DFT results

| compound | symmetry | system | functional | remark | result | expt. |
|---|---|---|---|---|---|---|
| RhTeBr | - | neutral vacancy on the Te sublattice in a sheet, 36-atom cell | HSE06 | doubtful: the moment doesn't fit the electron count, so bands are partly filled on this k-mesh | calculated energy of the lowest unoccupied state relative to the highest occupied state 0.000 eV; total magnetic moment per cell 1 μB; maximum local spin moment 0.573 μB | - |
| MnCoNi2 | I4/mmm | - | GGA-PBEsol | - | bulk modulus 200 GPa | - |
| tetragonal Mg3PtAu2(110) | #123 | 11.2 Å film | GGA-PBEsol | - | E_surf 1.1 J/m² | - |
| tetragonal CaAgAl6 | #123 | Al-site Pb (4-fold site), 1 in 24 | LDA | - | density of states within about 0.4 eV of the Fermi energy 0.289 states/eV per atom | - |
| tetragonal PdAu6Cu | #123 | - | r²SCAN | - | density of states within about 0.4 eV of the Fermi energy 0.297 states/eV per atom | - |
| hexagonal Hf4SbAs2P | #187 | - | GGA-PBEsol | - | enthalpy of formation -1.0 eV per atom | - |
| monoclinic CsNaMgO2 | #15 | - | r²SCAN | - | conduction-band effective mass 0.35 m₀ | - |
| CsCl-type RuSi | Pm-3m | Sb substituting for Ru, 1 in 16 | MACE-MPA-0 (machine-learned potential) | - | substitution energy E_sub 5.7 eV | - |
| orthorhombic ordered Mg0.75Hg0.25Se | #31 | Hg-site Cd, 1 in 4 | MACE-MPA-0 (machine-learned potential) | - | substitution energy E_sub -0.9 eV | - |
| rhombohedral InCrO3 | #148 | - | GGA-PBEsol | - | magnetic moment 0.6 μB/atom | - |
| SrGeSe3 | C2/m | (001) surface, 9.4 Å film | r²SCAN | - | E_vac − E_VBM 5.3 eV | - |
| rhombohedral La5Y3S8 | #166 | neutral vacancy on the Y sublattice, 32-atom cell, from the pure elements | r²SCAN+D3(BJ)-ATM+SOC | doubtful: it includes the strain energy of another functional's geometry | E_form 2.2 eV | - |
| wurtz-stannite Ag2CdSiS4 | - | Ag-site Zn, 1 in 8 | PET-OMat-S (machine-learned potential) | - | substitution energy E_sub -0.3 eV | - |
| tetragonal Th2Ge(101) | #140 | 6.9 Å film | r²SCAN+rVV10 | - | calculated band gap 0.0 eV | - |
| trigonal TiMn2O6(10-10) | #162 | 4.1 Å film | r²SCAN+rVV10 | not the ground state | magnetic moment 0.7 μB/atom | - |
| tetragonal Pt2Au(100) | #139 | 4.2 Å film | r²SCAN | - | E_surf 1.8 J/m² | - |
| monoclinic YS2 (yttrium disulfide) | #14 | (001) facet, 15.4 Å film | optB86b-vdW | - | conduction band minimum below the vacuum level 4.1 eV | - |
| tetragonal CoPtNi2Al4 | #139 | neutral vacancy on the Al sublattice, 32-atom cell, from the pure elements | PET-OMat-S (machine-learned potential) | - | E_form 2.0 eV | - |
| SrCaZn2Si2 | P-3m1 | (11-20) surface, 10.5 Å film | HISS | - | calculated band gap 0.4 eV | - |
| monoclinic Y5Ru2O12 | #12 | - | HLE17 | - | magnetic moment 0.3 μB/atom | - |
| monoclinic Mg6S5Se(010) | #12 | 11.1 Å film | WC | - | E_vac − E_VBM 5.1 eV | - |
| orthorhombic Ca2Pd2Al4SiGe | #38 | - | PET-MAD-S 1.6 (machine-learned potential) | - | volume per atom 19 Å^3/atom | - |
| orthorhombic Pt5Pd4(010) | #71 | 16.5 Å film | r²SCAN | - | E_surf 2.1 J/m² | - |
| rhombohedral BaMoO3 | #166 | neutral vacancy on the Mo sublattice (site 1 of 2), 30-atom cell | r²SCAN+D3(BJ) | doubtful | total magnetic moment per cell 3.999 μB | - |
| triclinic Cd6S4SeTe | #1 | Cd-site Al (next to 2 S, 1 Se and 1 Te), 1 in 12 | r²SCAN+rVV10 | - | substitution energy E_sub 0.4 eV | - |
| trigonal MgCdZn4Te6 | #156 | neutral vacancy on the Te sublattice (site 1 of 6), 48-atom cell | r²SCAN | - | average outward movement of the atoms coordinating the defect site -0.367 Å; maximum host-atom displacement Δr_max 0.669 Å | - |
| monoclinic YSc4In3N8 | #12 | - | r²SCAN | - | a 21.38 Å; lattice constant b 3.263 Å; lattice parameter c 5.651 Å | - |
| tetragonal MnFe6Pt2Ni | #99 | Fe-site Co (next to 8 Fe and 4 Ni), 8.33% Co | GGA-PBEsol | - | density of states within about 0.4 eV of the Fermi energy 1.062 states/eV per atom; near-EF spin polarization -27.48 %; total magnetic moment per cell 30.33 μB; maximum local spin moment 2.858 μB | - |
| orthorhombic ordered CdS0.6Te0.4 | #44 | - | PET-OMat-S (machine-learned potential) | - | G_VRH 16.51 GPa; E_Hill 44.03 GPa; Poisson's ratio (Voigt–Reuss–Hill average) 0.333; longitudinal wave speed cL in a polycrystal 3.602 km/s; aggregate shear-wave velocity VS 1.802 km/s; elastic-constant Debye temperature TD 194.1 K | - |
| rhombohedral YScO3 (yttrium scandate) | #148 | (10-11) facet, 4.5 Å film | HSE06 | - | calculated band gap 3.7 eV | YScO3 (amorphous): band gap = 6.0 eV (film) |
| η-carbide-type Ti4Cu2O | - | Cu-site Zn, 1 in 8 | GGA-PBEsol | - | density of states within about 0.4 eV of the Fermi energy 0.882 states/eV per atom; total magnetic moment per cell 0.000 μB; maximum local spin moment 0.000 μB | - |
| triclinic Au3Ge2 | #2 | - | r²SCAN | - | enthalpy of formation 0.1 eV per atom | - |